Calculated properties

Compound, Space group, System, Method, (+/-) charge transition level above the VBM [eV], (+/-) charge transition level below the CBM [eV]
Ag2AlBS4, I-4, interstitial H, r²SCAN with HSE06 band edges, 1.45, 1.78